Computed values

Within transition-state theory on optB88-vdW//r²SCAN+rVV10 (no better than guessing on published processes), the initial uptake of Si2H6 with no inhibitor on clean Si(100)-p(2×2) with buckled dimers vs. amorphous SiO2 with 4.1 OH/nm² (precursor partial pressure 10 Pa) (remark: r2SCAN+rVV10 missed its lab check on sticking probabilities; first steps on ideal surfaces, not a film's selectivity; one patch of a glass that a learned potential made; the limits are for a further step that takes 1 s or no time; the slab has a lower form; this approach missed its lab check on selectivity) is found to have a lower limit of the log10 uptake rate ratio (bare Si/SiO2) at 500 °C of 6.5, a lower limit of the log10 uptake rate ratio (bare Si/SiO2) at 600 °C of 5.7, a high end of the range of log10(rate of uptake on adsorbate-free Si / rate on SiO2) at 500 °C of 8.3 and a high end of the range of log10(rate of uptake on adsorbate-free Si / rate on SiO2) at 600 °C of 7.4.